First-principles data

We ran DFT-PBEsol on LiPd2Ga [No. 225] (with the lattice vectors of LiPd2Sn) and found that its average distance from each atom to its closest neighbor is 2.708 angstrom and its avg. NN distance at the Ga site (8 neighbors) is 2.708 angstrom. We ran DFT-PBEsol on Hf2RuNi [P4/mmm] (+2% biaxial strain in the (001) plane, other dimensions held) and found that its average distance from each atom to its closest neighbor is 2.781 angstrom, its shortest Ru–neighbor distance in the first coordination shell is 2.800 angstrom and its distance from Ru to its farthest first-shell neighbor is 2.800 angstrom. We ran DFT-PBEsol on Ti4CN [No. 119] (+2% [100] uniaxial strain, lateral dimensions fixed) and found that its average distance from each atom to its closest neighbor is 2.057 angstrom, its shortest Ti–neighbor distance in the first coordination shell is 2.045 angstrom and its distance from Ti to its farthest first-shell neighbor is 2.129 angstrom. We ran DFT-PBE on NbTi3O8 [No. 12] (under biaxial strain of +2.4% in the (001) plane, other dimensions fixed) and found that its average distance from each atom to its closest neighbor is 2.010 angstrom, its shortest Nb–neighbor distance in the first coordination shell is 2.015 angstrom and its distance from Nb to its farthest first-shell neighbor is 2.054 angstrom.